At the r2SCAN level, Mn₂Co₃Ge in P3̄m1, No. 164 shows an average vacancy-set energy of 1.14 eV.

According to r2SCAN, Nb₁₆CoRu₈B₁₆ in P1, No. 1 (spin-restricted) has a theoretical bandgap energy of 0.00 eV.

According to OFR2, GaTi3N2 in P63/mmc has a total magnetic moment per atom of 0.00 μ_B/atom.

According to DD-r2SCANH with spin-orbit coupling, SbSiTe₃ in R3̄, No. 148 has a DD-r2SCANH minimum direct gap minus fundamental gap of 0.00 eV.

At the HSE06 (on a learned potential's structures, which DFT didn't relax again where its forces were small, with any size correction from that potential's own relaxations, and in HSE06's lattice) level, pyrophanite (MnTiO₃) in R3̄, No. 148 shows a copper interstitial migration energy along the most favorable pathway (HSE06) of 1.232 eV.

According to PET-MAD, on structures that it relaxed and DFT didn't, a Ta₂NbC₂(011̄5) slab in R3̄m, No. 166 (remark: on (01−15), next to Ta) has an activation energy for H₂O* dissociation (ML potential energies and geometries) of 0.38 eV, a transition-state energy for H₂O dissociation (MLIP energies and geometries) of -0.59 eV and a MLIP energy of adjacent coadsorbed H₂O fragments (MLIP-relaxed structures) of -2.51 eV.

At the r2SCAN+rVV10 level, RhNb₉S₂₀ in P1̄, No. 2 shows an elastic shear modulus of 30 GPa and an elastic modulus (E) of 72 GPa.

According to r2SCAN, Gd₂O₂(CO₃) in Cmcm, No. 63 has a total magnetic moment per atom of 0.00 μ_B/atom.